DFT results

crystal; space group; system; method; remark; result
polar orthorhombic (Pca21) Hf0.5Zr0.5O2; -; (101) film, -2% biaxial strain, Hf16Zr16O64 SQS cell, homogeneous polarization switching via Pbcm with O crossing the cation planes; r2SCAN+rVV10; -; "mean anion travel with respect to the cation sublattice 0.661 Å; effective charge per anion over the polarisation reversal path -2.02 e"
amorphous Si2N2O with surface densities of 1.7 NH2, 3.4 OH and 3.4 NH per nm²; -; O atom (bonded to Si of the surface) of reacted O2 (split into O (on N) and O (on Si)), adsorption density 0.85 nm⁻²; PBEsol ΔSCF on r2SCAN+rVV10 geometries; "not checked against measurements; one small patch, and a learned potential made the glass; the surface is metastable, as it has a lower form; other products may be lower; less sure, as electrons probably drifted into a level that the hole pulls down"; XPS chemical shift of O 1s vs. O bonded to 2 H in H2O(g) -5.29 eV
solid Fe(C11H11ClSi) (C11H11ClSi has SMILES C[Si](Cl)(c1ccc[cH-]1)c1ccc[cH-]1); -; molecular crystal, space group Cc, 2 formula units per primitive cell; PBE0-D4//rev-vdW-DF2; the same calculation in rev-vdW-DF2 missed its lab check on differences between like compounds; "static energy of sublimation ΔE_sub, phonons and molecular vibrations excluded 91.3 kJ mol⁻¹; molar sublimation enthalpy Δ_subH_m(298 K) 86.4 kJ mol⁻¹; D4 contribution to ΔE_sub (static) 93.9 kJ mol⁻¹"
a-Ga-Zn-O (cation ratio Ga:Zn = 1:2); -; "Zn atom (bonded to 5 O; to 4 O without the defect; 2.53 Å from the defect) at interstitial H (charge +1; as a hydroxyl; nearest metals Ga at 2.2 Å, Ga at 2.4 Å, Zn at 2.5 Å, Zn at 2.7 Å and Zn at 2.9 Å)"; LAK on r2SCAN geometries; "such values missed their lab check; a learned potential made the glass"; ⁶⁷Zn quadrupole coupling constant (C_Q) -20.3 MHz
a shorted capacitor of wurtzite Al0.67Sc0.33N (0001) between W(110) electrodes; -; 8 cation planes thick, ordered alloy with zigzag chains of the rarer cation, bcc W strained to fit the film, abrupt single-domain model, with 1/3 N added for each outermost cation at its top interface, polarized away from the top interface; LDA on r2SCAN+rVV10 geometries; not checked against measurements; change in electron barrier height at the top interface relative to the stoichiometric interface 0.21 eV
zeta-Nb2O5; -; Au_Nb; r2SCAN meta-GGA; the spin is unsure; "local magnetic moment on the Au atom in charge state +4, within its PAW sphere 0.04 Bohr magnetons; local magnetic moment on the Au atom in charge state +3, within its PAW sphere 0.00 Bohr magnetons; local magnetic moment on the Au atom in charge state -3, within its PAW sphere 0.52 Bohr magnetons"
β-ZrF4(100); -; reaction Zr(tfac)* + F* + Htfac(g) → Zr(tfac)2* + HF(g) (tfac = trifluoroacetylacetonate) at a top Zr atom (originally bonded to 6 F), 1.54 nm² cell; ωB97M-V//r2SCAN+rVV10; "not checked against measurements; a state may be metastable; crowded by its periodic images"; ligand uptake energy (negative = exothermic) -0.25 eV
Al; Fm-3m; I_i, I on the Al site with the host atom pushed off it, p(HI) = p(H2) = 1 bar, assuming no compound formation; r2SCAN+rVV10 on rescaled r2SCAN geometries; "not checked against measurements; the small cell strains the interstitial, raising its energy"; "log10 of the equilibrium concentration of dissolved I in atoms per host atom at 100 °C -90.7; log10 of the equilibrium concentration of dissolved I in atoms per host atom at 400 °C -52.0; log10 of the equilibrium concentration of dissolved I in atoms per host atom at 800 °C -33.9"
zinc-blende AsGa; F-43m; Be_Ga–Vac_As, charge +2, C3v symmetry, local vibrational mode: the 2nd highest of 2; r2SCAN meta-GGA; -; "harmonic wavenumber 315 1/cm; harmonic mode frequency ω (64-site supercell, Brillouin zone sampled at one point) 316 1/cm"
indium phosphide InP; F-43m; substitutional S on the P site at a perfect screw dislocation, Burgers vector 1/2⟨110⟩, line along ⟨110⟩, core structure: glide set, reconstructed with a double period, one defect per 16.7 Å of line; HSE06 on r2SCAN geometries; "the same calculation in r2SCAN missed its lab check in Si; the core shifts or is rebuilt, so it depends on the defects' spacing"; "segregation energy to the dislocation with EF at VBM + 0.55 eV, sign chosen so that positive means attraction 0.42 eV; segregation energy to the dislocation with EF at VBM + 1.25 eV, sign chosen so that positive means attraction 0.74 eV"
nitrogen on oxygen's site with extra hydrogen near the interface of amorphous SiO2 on amorphous InGaZnO4, model 2; -; 3.5 Å into the a-InGaZnO4 from interface 2; HISS; "one site in one model; shallow levels aren't counted; the passivant doesn't stay bonded at the defect; includes a wider rearrangement of the stack; a more oxidized form may be more stable; a charge that is stable in HSE06 wasn't tried in r2SCAN; its depth differs with its charge"; "q(EF = E_VBM), a-InGaZnO4 6 e; stable charge q with the Fermi energy at the amorphous InGaZnO4 conduction-band edge 0.00 e"
bare NiSi(010), in the setting Pnma, whose b is the shortest axis; -; intact adsorbed TiI4, coverage 0.89 per nm²; r2SCAN on r2SCAN+rVV10 geometries; "the thin slab distorts; the surface is metastable, as it has a lower form; partly dissociated, with a bond stretched by over 18%; at best metastable, as a reacted form is lower"; work function with the adsorbate present 4.83 eV
fluorine-modified bixbyite In2O3(111) with bridging fluorine at an areal density of 3.4 atoms/nm²; -; etch step *InF + *O + HF(g) + HF(g) → *InF-F + *O-H + HF(g) (HF splitting its H-F bond over InF and O, with a second HF as the proton's relay), at a site with one In that starts bonded to O at 2.15, O at 2.16, O at 2.20, O at 2.25, O at 2.27 and F at 2.28 Å, 1.78 nm² cell; rev-vdW-DF2//r2SCAN+rVV10; not checked against measurements; E_rxn (non-interacting products minus non-interacting reactants) -0.91 eV
amorphous Si36O75H6 cell representing SiO2 with one OH per six silicon atoms; -; reaction Si-O + H2S → Si-SH + H-O of one molecule with one Si-O bond, one site picked for a low-lying product, d(Si–O) = 1.61 Å, ∠Si–O–Si = 141°, attacked Si bound to 4 O, leaving O to 2 Si; PBE0-D3(BJ) on r2SCAN+rVV10 geometries; "not checked against measurements; the glass is a bond-switching model"; energy of the molecular precursor state relative to the gas-phase molecule plus the empty glass -0.32 eV
baddeleyite (O2Zr); -; Sr_Zr–Vac_O, charge 0, on the O site with 3 Zr at 2.05 to 2.16 Å, atom: Zr with 6 O at 2.04 to 2.16 Å, 2.3 Å from the defect; HSE06 ΔSCF on r2SCAN geometries; such values missed their lab check, which had only other elements; EB(Zr 3d) − EB(Zr 3d, perfect crystal) 0.25 eV
organosilicate glass (SiCOH) with CH3/Si = 1 (Si22C22O33H66 model); -; reaction Si-O + H2S → Si-SH + H-O of one molecule with one Si-O bond, pre-reaction complex at one representative 1.62 Å Si–O bond, attacked Si coordinated by 3 O and 1 C, leaving O by 2 Si, Si–O–Si angle 148°; r2SCAN+rVV10; the glass is a bond-switching model; "leaving-group distance d(Si–O_lg) at the attacked Si 1.62 Å; Si–S distance (attacked atom to the molecule's S) 4.17 Å; distance d(S–H) between the molecule's S and the H being transferred 1.35 Å; O(leaving)–H(transferred) distance 2.18 Å"